Q: What does HSE06 give for O vacancy in the vicinity of the a-In3GaZn2O8/a-Al2O3 interface (3-coordinated site (all Al) in amorphous Al2O3, 1.4 Å away from interface 2) (remark: one site in one model; a metastable level; includes a wider rearrangement of the stack; not converged with the cell's size; this method missed its lab check)?
A: The Fermi level above the amorphous In3GaZn2O8 VBM at which charge states +1 and 0 have equal formation energy is 2.23 eV, the (+1/0) charge transition level below the CBM of amorphous In3GaZn2O8 is 0.04 eV, the Fermi level above the amorphous Al2O3 VBM at which charge states +1 and 0 have equal formation energy is 2.67 eV and the (+1/0) charge transition level below the CBM of amorphous Al2O3 is 2.77 eV.

Task: estimate the HISS result for V_O + H near the interface of a-HfO2 on a-In3GaZn2O8 (at a depth of 0.5 Å in amorphous In3GaZn2O8 from interface 1) (remark: one site in one model; the passivant doesn't stay bonded at the defect; the same calculation in HSE06 missed its lab check).
Answer: Fermi level above the amorphous In3GaZn2O8 VBM at which charge states +3 and +1 have equal formation energy 2.18 eV